Simulation summary

Formula & Space group & System & Method & Result \\
\hline
tetragonal Zr$_{2}$NbSn & P4/mmm & - & DFT-r2SCAN & N_4d(E$_{F}$) of Zr in states/(eV·Zr atom) 0.62; N_4d(E$_{F}$) of Nb in states/(eV·Nb atom) 0.88; N_5s(E$_{F}$) of Sn in states/(eV·Sn atom) 0.017; N_5p(E$_{F}$) of Sn in states/(eV·Sn atom) 0.29 \\
triclinic Li$_{4}$Co$_{3}$OF$_{11}$ & P1 & - & DFT-HSE06 & computed minimum vertical gap between the valence and conduction bands 3.35 eV \\
monoclinic Sr$_{3}$PdSi$_{2}$ & P2$_{1}$/c & - & DFT-r2SCAN & n(Pd 4d) per atom summed over filled states 9.5; palladium 4d band centre (filled states only, valence band top at zero) -2.93 eV; n(Si 3p) per atom summed over filled states 3.8; silicon 3p band centre (filled states only, valence band top at zero) -1.76 eV \\
tetragonal ZrAl$_{2}$Si & I4/mmm & - & DFT-r2SCAN & reflectance at 450 nm 58 %; reflectance at 550 nm 55 %; reflectance at 633 nm 53 %; reflectance at 650 nm 52 % \\
orthorhombic SrAu$_{2}$Sn & Pnma & - & DFT-r2SCAN & reflectance at 450 nm 54 %; reflectance at 550 nm 58 %; reflectance at 633 nm 60 %; reflectance at 650 nm 61 % \\
CaY6Te8 & Fm-3m & - & r²SCAN+rVV10 & λ at the reflectance dip 680 nm; R at the reflectance dip 9 % \\
Nb2VB4 & Immm & - & DFT-r2SCAN & V quadrupolar coupling constant C$_{Q}$ (absolute value) 4.32 MHz; highest NQR transition frequency for V 0.902 MHz \\
tetragonal strontium yttrium tantalate & I4/m & - & DFT-r2SCAN & average Bader volume of Sr 17.0 Å^3; average Bader volume of Y 11.8 Å^3; average Bader volume of Ta 8.8 Å^3; average Bader volume of O 14.4 Å^3 \\
hexagonal HfTiAs$_{2}$ & P-6m2 & - & DFT-r2SCAN & DOS(E$_{F}$) (with SOC) 0.39 per eV per atom \\
orthorhombic ScPtSi$_{3}$ & Cmmm & - & DFT-r2SCAN & absorptive part of the interband relative permittivity at 0.5 eV 48; absorptive part of the interband relative permittivity at 0.75 eV 33; absorptive part of the interband relative permittivity at 1 eV 27; absorptive part of the interband relative permittivity at 1.25 eV 21; absorptive part of the interband relative permittivity at 1.5 eV 16; absorptive part of the interband relative permittivity at 2 eV 18 \\
monoclinic RbAgSe$_{3}$ & C2/c & - & DFT-HSE06 & computed minimum vertical gap between the valence and conduction bands 1.68 eV; computed E$_{gap}$ with SO coupling 1.14 eV \\
BaVSeS2 & Amm2 & - & DFT-r2SCAN & local magnetic moment on V 1.23 Bohr magnetons; local magnetic moment on Se -0.14 Bohr magnetons \\
orthorhombic Ta$_{2}$Nb$_{3}$ & Fmmm & - & DFT-r2SCAN & absorptive part of the interband relative permittivity at 0.5 eV 40; absorptive part of the interband relative permittivity at 0.75 eV 12; absorptive part of the interband relative permittivity at 1 eV 9.5; absorptive part of the interband relative permittivity at 1.25 eV 10; absorptive part of the interband relative permittivity at 1.5 eV 10; absorptive part of the interband relative permittivity at 2 eV 12 \\
tetragonal Zr$_{3}$Se$_{2}$ & I4/mmm & - & r²SCAN+rVV10 & mean atomic volume 21.6 A^3/atom \\
rhombohedral Li$_{4}$CrHf$_{3}$S$_{8}$ & R-3m & - & DFT-r2SCAN & computed E$_{gap}$ with SO coupling 0.00 eV \\
hexagonal GaZr$_{3}$N$_{2}$ & P6$_{3}$/mmc & - & DFT-r2SCAN & electric field gradient V$_{zz}$ at Ga -15.6 ×10²¹ V/m²; (V$_{xx}$ − V$_{yy}$)/V$_{zz}$ at the Ga site 0.00; Ga quadrupolar coupling constant C$_{Q}$ (absolute value) 64.5 MHz; highest NQR transition frequency for Ga 32.3 MHz; electric field gradient V$_{zz}$ at N -0.30 ×10²¹ V/m²; (V$_{xx}$ − V$_{yy}$)/V$_{zz}$ at the N site 0.00 \\
Mg6PtCu5 & Cmmm & - & DFT-r2SCAN & real part of the relative permittivity at 633 nm -19; imaginary part of the dielectric function at 633 nm 15 \\
rhombohedral Rb$_{2}$Sn(IO$_{3}$)$_{6}$ & R-3 & - & DFT-r2SCAN & 11 component of the elastic stiffness tensor in Voigt notation 62.9 GPa; 12 component of the elastic stiffness tensor in Voigt notation 19.2 GPa; 13 component of the elastic stiffness tensor in Voigt notation 8.1 GPa; 33 component of the elastic stiffness tensor in Voigt notation 52.2 GPa; 44 component of the elastic stiffness tensor in Voigt notation 20.5 GPa; 14 component of the elastic stiffness tensor in Voigt notation -1.5 GPa \\
monoclinic Hg$_{2}$Mo$_{2}$TeO$_{9}$ & P2$_{1}$/c & - & DFT-r2SCAN & electron effective mass along [010] 3.7 m_e; effective mass of conduction electrons along a direction inclined 18° to the reciprocal lattice vector a* 11 m_e; m$_{e}$* (18° from [001]) 17 m_e \\
monoclinic C$_{8}$H$_{9}$NO$_{6}$ & Pc & - & r²SCAN+rVV10 & VB1–VB2 splitting 0.09 eV \\
Ti2NbRu & P4/mmm & - & DFT-r2SCAN & Nb quadrupolar coupling constant C$_{Q}$ (absolute value) 4.29 MHz; highest NQR transition frequency for Nb 0.716 MHz; electric field gradient V$_{zz}$ at Ru -0.96 ×10²¹ V/m²; (V$_{xx}$ − V$_{yy}$)/V$_{zz}$ at the Ru site 0.00; Ru quadrupolar coupling constant C$_{Q}$ (absolute value) 10.7 MHz; highest NQR transition frequency for Ru 3.21 MHz \\
tetragonal KAcTiO$_{4}$ & P4/nmm & - & r²SCAN + spin-orbit coupling & valence-band spin splitting 0.00 meV; k-linear spin-splitting coefficient of the valence band 0.00 eV Å; conduction-electron spin splitting 0.00 meV; conduction-band spin-splitting coefficient α 0.00 eV Å \\
monoclinic Ni$_{8}$RhPt$_{2}$ & C2/m & - & DFT-r2SCAN & mean atomic volume 11.9 A^3/atom \\
orthorhombic Y$_{7}$Ru$_{2}$Te$_{2}$ & Imm2 & - & DFT-r2SCAN & Fermi-level density of states 0.52 per eV per atom \\
orthorhombic LaCu$_{2}$Al$_{10}$ & Fmmm & - & DFT-r2SCAN & hyperbolic window width 0.00 eV; avg. Im ε$_{inter}$ for λ from 800 to 2500 nm 84 \\
K4HfO4 & P-1 & - & r²SCAN shifted to the HSE06 gap & long-wavelength refractive index 1.64; high-frequency relative permittivity 2.70; real refractive index (589 nm) 1.67; Δn (long-wavelength limit) 0.011; birefringence at 589 nm 0.011; Abbe number V$_{d}$ 40 \\
Rb2Pa(PO4)2 & P-3 & - & DFT-r2SCAN & saturation magnetisation μ_0M_s 0.048 T \\
orthorhombic DyPN$_{2}$ & Pmmn & - & r²SCAN shifted to the HSE06 gap & refractive index along the a axis at 589 nm 2.27; refractive index for 589 nm light polarised parallel to the b-axis 2.72; c-axis refractive index at 589 nm 2.48 \\
triclinic C$_{8}$H$_{7}$NO$_{4}$S & P-1 & - & r²SCAN+rVV10 & ratio of bulk to shear moduli (K/G) 2.43; longitudinal elastic wave velocity (v$_{l}$) 3.73 km/s; transverse elastic wave velocity v$_{t}$ 1.92 km/s; average sound velocity 2.15 km/s; Debye temperature θ$_{D}$ 299 K; glass limit of κ$_{lat}$ 0.92 W m⁻¹ K⁻¹ \\
triclinic C$_{8}$H$_{11}$Cl$_{2}$CuN$_{2}$ & P-1 & - & r²SCAN+rVV10 & m$_{e}$* (5° from [001]) 3.9 m_e; effective mass of electrons at an angle of 10° to the crystallographic a axis 11 m_e; conduction-band effective mass along the ac-plane normal 41 m_e \\
orthorhombic TmNiGe$_{2}$ & Cmcm & - & DFT-r2SCAN & L* 75; CIE 1976 a* coordinate 0.00; CIE 1976 b* coordinate 0.00; C* (CIELAB color) 0.00 \\
rhombohedral Th$_{5}$Sb$_{4}$As & R-3m & 121Sb Mössbauer effect & r²SCAN+rVV10 & ⟨δ⟩ relative to InSb 1.42 mm/s \\